{"compound": "Pca2_1 ZrO2:(La,Si) with 6.25% La and 3.12% Si on the cation sublattice and 1.56% charge-compensating V_O on the O sublattice", "system": "stress-free, one Zr29La2SiO63 SQS, monodomain, 1 = long axis, 3 = polarization direction with fluorite as the nonpolar reference", "method": "r2SCAN+rVV10", "remark": "not checked against measurements", "elastic constant C44 [GPa]": 33, "elastic constant C55 [GPa]": 52, "elastic constant C66 [GPa]": 66}